Computed values

1. baddeleyite-type HfO2, substitutional phosphorus on the oxygen site (P_O), net charge -1, oxygen site of coordination number 3, defect symmetry C1: PBEsol at r2SCAN's lattice mean distance from P to 2 Hf neighbours (for the defect's P) 2.387 Å